Simulation summary

Formula	Symmetry	Functional	Lowest optical phonon frequency at Γ (imaginary shown as negative) [cm-1]
intermetallic Ti$_{3}$ReAu$_{2}$	P4/mmm	PBEsol	63.94